Calculated properties

HSE06 hybrid DFT run on Cu5ZnO8 (I-4m2) finished: free path beyond which half of the heat is carried at 300 K by the Boltzmann equation in HSE06 = 61.3 nm, share of the heat-carrying phonons' scattering that is by four-phonon collisions in HSE06 at 300 K = 6 %